Simulation summary

Calculations on a junction of two fcc Rh(111) electrodes with 3.6 O atoms per nm² between them (listed from the bottom up, close-packed rows parallel, the two leads aligned) with r2SCAN (remark: an idealized interface) yield a mean net Bader charge on interlayer O of -0.79 e and a nearest-neighbour O–Rh spacing (minimum) of 1.94 Å.
Calculations on a junction of two fcc Ir(001) electrodes with 3.4 O atoms per nm² between them (listed from the bottom up, close-packed rows parallel) with r2SCAN (remark: an idealized interface) yield a mean net Bader charge on interlayer O of -0.85 e and a nearest-neighbour O–Ir spacing (minimum) of 1.97 Å.